Calculated properties

Q: What does HSE06 give for tetragonal RhIrFeW (I-4m2, No. 119)?
A: The magnetic moment per atom is 0.8 μ_B/atom.

Task: estimate the HSE12 result for tetragonal HfMgN2 (I41/amd, No. 141).
Answer: computed lowest direct band-gap energy E_dir 2.112 eV